Computed values

crystal  space group  system  theory  remark  result
HfZrCN  P2/m  P2/m ordering, 67% unlike pairs  TPSS  doubtful: it includes the strain energy of another functional's geometry  energy measured from that of the P2/m ordering with an unlike-pair fraction of 25% 4.313 meV per atom
AuScF4  R-3m  -  DFT-PBE  -  formation energy from the elements -2.57 eV per atom